Simulation summary

When monoclinic ScZr23N32 in Pm is calculated with r2SCAN, the density ρ is 6.19 g/cm3, the E_hull (compound itself excluded from the hull) is 30 meV/atom and the total DOS at the Fermi energy is 0.13 per eV per atom.
When monoclinic LiAl16Te8S16 in Cm is calculated with r2SCAN, the mean atomic volume is 25.4 A^3/atom.
When a (0001)-oriented surface of trigonal Ti5Nb4Pt6B18 in P-3m1 is calculated with r2SCAN, the specific surface energy is 0.80 J m-2.
We ran r2SCAN on a neutral O vacancy (V_O) in rhombohedral HgZrO3 in R-3c and found that its change in net magnetic moment per vacancy is 0.00 μB.
We ran r2SCAN on trigonal SrMg2P2 in P-3m1 and found that its density ρ is 2.84 g/cm3, its E_hull (compound itself excluded from the hull) is -126 meV/atom and its cohesive energy per atom is 3.55 eV/atom.
We ran DD-RSH-CAM, as a correction to r²SCAN+rVV10 on a (0001)-oriented surface of trigonal Mg11(CN2)9(OH)2Cl2 in P-3m1 and found that its DD-RSH-CAM ionization energy (IE) of the lowest-energy facet is 4.20 eV and its EA (DD-RSH-CAM) is -0.08 eV.
When CaCuAl in Pbcm is calculated with r2SCAN, the density ρ is 3.63 g/cm3, the E_hull (compound itself excluded from the hull) is 24 meV/atom, the cohesive energy per atom is 3.46 eV/atom and the total DOS at the Fermi energy is 0.48 per eV per atom.
We ran r2SCAN on trigonal SrCa2GeS4 in P3m1 and found that its ionisation energy of a hydrogen-like donor is 27.5 meV, its effective donor Bohr radius aD is 21.0 Å and its effective static dielectric constant seen by a point charge is 12.4.
We ran HSE06 on tetragonal CaSnTe2 in P4/mmm and found that its calculated band gap is 0.51 eV.
We ran r2SCAN on trigonal CaGe4O9 in P321 and found that its formation energy is -2.03 eV/atom.
We ran r²SCAN+rVV10 on YAsTe in Pnma and found that its density ρ is 6.42 g/cm3, its E_hull (compound itself excluded from the hull) is -47 meV/atom and its cohesive energy per atom is 4.69 eV/atom.
We ran r2SCAN on Co8Se3S13 in R3 and found that its net magnetization is 0.33 μB per atom.
When a (001)-oriented surface of monoclinic Ni2Pd in P2/m (slab: large) is calculated with RPBE, the RPBE adsorption energy of H is -0.23 eV, the RPBE adsorption energy of O is 0.87 eV and the DFT-RPBE ΔΔE_ads(H − O) is -1.10 eV.
When a (201)-oriented surface of orthorhombic ZnHfTiO5 in Pmma is calculated with r2SCAN, the specific surface energy is 0.94 J m-2.
When rhombohedral NaLa12Sn2VO24 in R3 is calculated with r2SCAN, the density ρ is 5.86 g/cm3, the E_hull (compound itself excluded from the hull) is 70 meV/atom and the cohesive energy per atom is 6.46 eV/atom.
We ran r²SCAN+rVV10 on a neutral Cu vacancy in Rb2CuVTe4 in Fddd and found that its change in net magnetic moment per vacancy is 0.00 μB.